DFT results

| formula | method | result |
|---|---|---|
| surface reaction Al(N(CH₃)₂)2F(ads) → Al(N(CH₃)₂)F(ads) + N(CH₃)₂(ads) on γ-TiAl(110) with Al termination | harmonic transition-state theory on RPBE//rev-vdW-DF2 | log10(k_f/s⁻¹) at 200 °C 3.4; log10(k_f/s⁻¹) at 300 °C 5.2; log10(k_f/s⁻¹) at 400 °C 6.4; log10 of the site-normalized backward rate constant in s⁻¹ at unit coverages, 300 °C 6.1; log10 γ at 300 °C, γ = reaction probability per gas-surface collision -1.5 |
| the reaction CHOH* → CH* + OH* on Al/Sc-terminated Al3Sc(111) | harmonic transition-state theory on RPBE//rev-vdW-DF2 | log10(k_f/s⁻¹) at 200 °C 9.4; log10(k_f/s⁻¹) at 300 °C 10.1; log10(k_f/s⁻¹) at 400 °C 10.6; log10 of the site-normalized backward rate constant in s⁻¹ at unit coverages, 300 °C -0.9 |